We ran DFT-PBEsol on Ti substituting for Yb in YbCo2 (space group Fd-3m) (25% Ti) and found that its relative change in volume per atom is -4.417 %.